Formula	Space group	Case	Method	Remark	Result
C20H8Br2Mn2O8S2	P-1	-	LDA+U	doubtful	mean electron mass 3.61 m_e
RuNi2Pt2Pd	I-4m2	-	GGA-PBEsol	-	volume 13.2 Å³/atom
Nb3WFe2	P4/mmm	alternating spin-up and spin-down (100) planes	SCAN	-	net moment 0.00 μB/atom
Ga2AlB2P5	R3m	-	GGA-PBEsol	-	theoretical band gap 0.51 eV
C4H8N3O4P	P1	at 4.5 GPa	rVV10	doubtful	mean electron mass 1.98 m_e
CaIn2SnO6	R-3	-	SevenNet-0 (machine-learned potential)	-	shear modulus (Hill average) 47.33 GPa; Young's modulus (Hill average) 121.2 GPa; elastic constant C11 223.8 GPa; elastic constant C12 94.62 GPa; elastic constant C13 41.69 GPa; elastic constant C33 106.0 GPa
SrNi2Ga2	P4/nmm	-	OFR2	-	theoretical band gap 0.00 eV
Zr2N2Te	P63/mmc	-	BLYP	-	density of states within about 0.2 eV of the Fermi level 0.117 states/eV per atom